[r²SCAN+rVV10] Cd8Te7S [F-43m]: average volume per atom = 33.3 A^3/atom